hexagonal SrMgAl$_{4}$ [P6/mmm], -2% [11$\bar{2}$0] uniaxial strain by r2SCAN meta-GGA (remark: doubtful: the k-mesh, or the interpolation on it, may be too coarse) → density 2.710 g/cc, mean distance to the closest neighbouring atom 2.842 Å, shortest Sr nearest-neighbour distance 3.439 Å, strain averaged over the two transverse directions 1.036 %
tetragonal NbCu$_{2}$ [I4/mmm] by GGA-PBEsol → E$_{form}$ 0.06 eV per atom
tetragonal ZnTlAlS$_{4}$ [I$\bar{4}$] by GGA-PBEsol → E$_{form}$ -0.67 eV per atom
HfZrS3Se [Pm], +1% uniaxial strain along [001] by rVV10 → volume per atom 23.9 Å³/atom
Pb2ZnSSe2 [Imm2] by MACE-MPA-0 (machine-learned potential) → volume per atom 28.5 Å³/atom
cubic MgHfPtZn [F$\bar{4}$3m] by MACE-MPA-0 (machine-learned potential) (remark: without LO-TO splitting) → highest-frequency Γ mode without LO–TO splitting 256 cm⁻¹
orthorhombic ScNiCu [Imma] by HSE06 hybrid DFT → electronic DOS in a window of about ±0.2 eV centered on the Fermi energy 0.432 states/eV per atom
monoclinic Li$_{4}$AgAu$_{3}$S$_{4}$ [C2/m] by r2SCAN meta-GGA → calculated bandgap energy 1.72 eV
monoclinic Tl$_{3}$In$_{2}$Cl$_{2}$Br$_{3}$ [Cm] by r2SCAN+rVV10 (remark: doubtful) → hole effective mass (harmonic mean over directions) 0.392 m_0
MgLa2O4 [Imma] by HSE06 hybrid DFT → calculated lowest direct bandgap 4.540 eV, Hill-averaged shear modulus G$_{H}$ 47.03 GPa, modulus of elasticity (Hill average) 121.5 GPa, Poisson's ratio (Hill) 0.292, polycrystalline longitudinal sound velocity 5.402 km/s, shear sound speed (polycrystalline) 2.929 km/s
rhombohedral CsInO$_{2}$ [R$\bar{3}$m] by r2SCAN+D4 (remark: without LO-TO splitting) → highest-frequency Γ mode without LO–TO splitting 466 cm⁻¹
tetragonal CaPdPtGa$_{2}$ [I$\bar{4}$m2] by r2SCAN meta-GGA → density 8.587 g/cc, mean distance to the closest neighbouring atom 2.649 Å, cell length a 4.192 Å, cell parameter along the c axis 10.59 Å, average distance from the Pt site to its 4 nearest neighbors 2.504 Å
orthorhombic In$_{2}$Ga$_{2}$N$_{3}$As [Pmm2] by LAK → calculated bandgap energy 0.00 eV
orthorhombic In$_{3}$BP$_{4}$ [Pmm2] by GGA-PBEsol (remark: without LO-TO splitting) → highest-frequency Γ mode without LO–TO splitting 649 cm⁻¹
monoclinic PbMg$_{4}$Te$_{3}$Se$_{2}$ [C2/m] by PET-OMAD-S (machine-learned potential) → Debye temperature derived from elastic moduli 266.0 K
monoclinic SnTeS$_{4}$ [C2/m] by rVV10 (remark: without LO-TO splitting) → highest-frequency Γ mode without LO–TO splitting 300 cm⁻¹